When the gas-phase reaction MoOF4 + SiF(OH)(OSiH3)2 → Mo(OSiF(OSiH3)2)(OH)F4 (second reactant: a molecular model of a silanol beside a fluoride; surface modeled: silica) is calculated with ωB97X-D3(BJ), the net atomic charge of Mo in the product from Hirshfeld population analysis is 1.10 e.